Q: What does r2SCAN+D3 give for glassy Ge–Si–S (40 at.% Ge, 18 at.% Si and 42 at.% S) (remark: a learned potential made the glass)?
A: The computed energy gap excluding band tails is 1.51 eV.

Task: estimate the a learned potential result for glassy La<sub>0.65</sub>Si<sub>0.35</sub>O<sub>x</sub>.
Answer: density 5.152 g cm⁻³, atomic number density 65.37 atoms/nm³ and average cation CN 6.098

Task: estimate the r2SCAN with HSE06's shift result for glassy Ag–Ge–S (10 at.% Ag, 17 at.% Ge and 73 at.% S) (remark: a learned potential made the glass).
Answer: n(1550 nm) 2.361

Task: estimate the r²SCAN result for glassy Zn<sub>0.51</sub>W<sub>0.2</sub>Si<sub>0.19</sub>Ge<sub>0.1</sub>O<sub>x</sub> (remark: a learned potential made the glass).
Answer: total dielectric constant (electronic + ionic) 9.76

Task: estimate the r²SCAN result for melt-quenched amorphous Fe–Co–Zr–B (60 at.% Fe, 20 at.% Co, 6 at.% Zr and 14 at.% B) (remark: a learned potential made the glass).
Answer: density 7.596 g cm⁻³, CN_avg 12.3, mean bond length 2.536 Å and formation energy per atom 0.00275 eV atom⁻¹

Q: What does r2SCAN+rVV10 give for amorphous Zr51Bi49 oxide (remark: a learned potential made the glass)?
A: The density is 6.931 g cm⁻³, the Young's modulus is 76.9 GPa, the mean coordination of the cations is 5.72, the mean bond length is 2.192 Å and the formation energy per atom is -2.58 eV atom⁻¹.

Task: estimate the r2SCAN+rVV10 result for amorphous C65B25N10 at 2.968 g/cm³ (remark: a learned potential made the glass).
Answer: Young's modulus 532 GPa, CN_avg 3.65, mean bond length 1.537 Å, formation energy per atom 0.296 eV atom⁻¹ and hydrostatic stress (compression positive) 14 GPa

Task: estimate the r2SCAN+rVV10 result for glassy La-B-Si-Al-O-N (cation ratio La:B:Si:Al = 30:27:23:20, N/(N+O) = 0.5) (remark: a learned potential made the glass).
Answer: density 4.182 g cm⁻³, Young's modulus 96.3 GPa, mean coordination of the cations 4.62, mean bond length 2.077 Å and formation energy per atom -2.24 eV atom⁻¹